When GeSbScSe4 (I-4m2, #119) (uniaxial strain ∥ [001]: -1.2%) is calculated with r2SCAN, the strain energy Es is 1.419 meV/atom and the uniaxial tensile stress (negative in compression) is -1.559 GPa. We ran PET-OMat-S+D3(BJ) (machine-learned potential) on As3Ga2In4P3 (Cm, #8) (biaxial ε∥ = +1.5%, (001) plane) and found that its strain energy Es is 4.466 meV/atom and its average in-plane stress (tensile positive) is 1.857 GPa. When CGe3Si3Sn (Cm, #8) (biaxial ε∥ = +3%, (001) plane) is calculated with PET-MAD-S 1.6 (machine-learned potential), the strain energy Es is 17.81 meV/atom and the average in-plane stress (tensile positive) is 4.706 GPa. When Cd4S3Se (Cm) (-4.5% biaxial strain in the (001) plane, other dimensions held) is calculated with PBE (remark: doubtful), the strain energy Es is 44.85 meV/atom. We ran PBE+D3(BJ) on HINaRb (P4mm, #99) (uniaxial strain ∥ [001]: +1%) and found that its strain energy Es is 0.167 meV/atom and its uniaxial tensile stress (negative in compression) is 0.275 GPa. When CoPtAl2 (P4/mmm) (+2% biaxial strain in the (001) plane, other dimensions held) is calculated with PBE (remark: doubtful), the strain energy Es is 11.62 meV/atom. When PbSiSn2 (Pmm2, #25) (biaxial ε∥ = +1.5%, (001) plane) is calculated with LDA, the strain energy Es is 3.365 meV/atom and the average in-plane stress (tensile positive) is 1.155 GPa. We ran PET-OMat-S+D3(BJ) (machine-learned potential) on HfO8Ti2V (Pm, #6) (uniaxial strain ∥ [100]: +2.4%) and found that its strain energy Es is 3.028 meV/atom and its uniaxial tensile stress (negative in compression) is 3.829 GPa. When AsCr2 (P4/nmm, #129) (biaxial ε∥ = -2%, (001) plane) is calculated with PET-OMat-S (machine-learned potential), the strain energy Es is 9.553 meV/atom and the average in-plane stress (tensile positive) is -6.369 GPa. We ran PET-OMat-S (machine-learned potential) on AlGaInN3 (Cm, #8) ((001)-plane biaxial strain: -1.5%, cell clamped out of plane) and found that its strain energy Es is 6.742 meV/atom and its average in-plane stress (tensile positive) is -5.840 GPa. We ran MACE-MPA-0 (machine-learned potential) on SnPbGe2 (P-4m2) (-0.5% biaxial strain in the (110) plane) and found that its strain energy Es is 0.198 meV/atom and its average in-plane stress (tensile positive) is -0.211 GPa. We ran PBEsol on K3Ta2NbO9 (P4/mmm) (+2.25% shear strain between [100] and [001]) and found that its strain energy Es is 1.937 meV/atom and its shearing stress is 2.203 GPa. We ran Stillinger-Weber (force field) on ordered ZnS0.5Se0.5 (P3m1, #156) (biaxial ε∥ = +2%, (0001) plane) and found that its strain energy Es is 7.033 meV/atom and its average in-plane stress (tensile positive) is 2.591 GPa. We ran PET-OMat-S (machine-learned potential) on copper chromium disulfide (CuCrS2) (R3m, #160) (biaxial ε∥ = +1%, (0001) plane) and found that its strain energy Es is 1.551 meV/atom and its average in-plane stress (tensile positive) is 1.479 GPa. We ran PBE+D3(BJ) on WMoS3Se (P3m1) (-1% biaxial strain in the (0001) plane) and found that its strain energy Es is 3.110 meV/atom and its average in-plane stress (tensile positive) is -2.842 GPa. We ran rSCAN on rock-salt lanthanum monoarsenide ([111] axis strained by +1%, remaining dimensions unchanged) and found that its strain energy Es is 0.961 meV/atom and its uniaxial tensile stress (negative in compression) is 1.125 GPa. We ran rev-vdW-DF2 on orthorhombic germanium(II) sulfide (Pnma, #62) (biaxial ε∥ = +2%, (100) plane) and found that its strain energy Es is 4.792 meV/atom and its average in-plane stress (tensile positive) is 1.775 GPa. When S3SbTl3 (R3m, #160) ([11-20] axis strained by +2.25%, remaining dimensions unchanged) is calculated with r2SCAN, the strain energy Es is 1.235 meV/atom and the uniaxial tensile stress (negative in compression) is 0.571 GPa. When theta-Al2O3 (C2/m) (-4.5% biaxial strain in the (001) plane) is calculated with rigid-ion Morse (force field), the strain energy Es is 22.10 meV/atom and the average in-plane stress (tensile positive) is -4.885 GPa. We ran LDA on ordered Rb0.5K0.5H2N (Pm, #6) (uniaxial strain ∥ [100]: +1.5%) and found that its strain energy Es is 0.184 meV/atom and its uniaxial tensile stress (negative in compression) is 0.445 GPa. We ran MACE-MPA-0 (machine-learned potential) on LiNbOS (Pmm2, #25) (uniaxial strain ∥ [100]: -2.4%) and found that its strain energy Es is 3.614 meV/atom and its uniaxial tensile stress (negative in compression) is -3.040 GPa. When 2H-SiC (P63mc) (+2.4% uniaxial strain along [1-100]) is calculated with EDIP (force field), the strain energy Es is 6.886 meV/atom and the uniaxial tensile stress (negative in compression) is 8.864 GPa. When Li2GeO3 (Cmc21) (+1% biaxial strain in the (010) plane) is calculated with PBE, the strain energy Es is 0.958 meV/atom and the average in-plane stress (tensile positive) is 1.371 GPa. We ran PET-OMat-S (machine-learned potential) on ordered TaW0.5Mo0.5C2 (Amm2, #38) (biaxial ε∥ = -3%, (010) plane) and found that its strain energy Es is 43.92 meV/atom and its average in-plane stress (tensile positive) is -22.23 GPa.